{"compound": "NaSbTe2", "space_group": "Fdd2, orthorhombic", "method": "DFT (r2SCAN)", "atomic volume [Å³/atom]": 32.7}
{"compound": "Cu4Ag2Al9", "space_group": "P-1", "method": "DFT (r2SCAN)", "atomic volume [Å³/atom]": 14.7}
{"compound": "VNb2N3", "space_group": "R32, rhombohedral", "system": "+2.4% uniaxial strain parallel to [1-100]", "method": "DFT (r2SCAN)", "atomic volume [Å³/atom]": 10.3}
{"compound": "Bi2OS2", "space_group": "P4/nmm, tetragonal", "system": "-1.5% equibiaxial strain in (001)", "method": "r2SCAN+D3(BJ)", "atomic volume [Å³/atom]": 21.3}